Calculated properties

- BInN2 (space group R3m): HSE03 computed band gap 1.69 eV